crystal	space group	case	functional	result
Al₂O₅W	Pnnm	-	r²SCAN	computed least direct gap 0.70 eV
FeNi7	P-6m2	-	r²SCAN	volume 10.7 Å³/atom
Fe₃O₆Rh	R3	-	r2SCAN with spin-orbit coupling, self-consistent	self-consistent anisotropy constant K in r2SCAN 0.68 MJ/m³; self-consistent anisotropy energy per magnetic atom in r2SCAN 0.146 meV
ordered CsMnSn₀.₅Ge₀.₅F₃	C222₁	-	r2SCANh	volume 18.3 Å³/atom
HfTi5C6	C2/m	(10-1) surface	r²SCAN	surface energy 1.77 J/m2
N₂WZn	P3m1	-	r²SCAN	volume 10.2 Å³/atom
ordered Sn₀.₃₇₅Ge₀.₆₂₅	I4̄2m	-	r²SCAN	net moment 0.00 μB/atom
MnNiY₂	I4₁md	-	r²SCAN	largest atomic moment 3.54 μB; magnetisation 0.00 T; size of the spin polarisation at Fermi level 0.00 %; lead of parallel spins over the best other order -73 meV per magnetic atom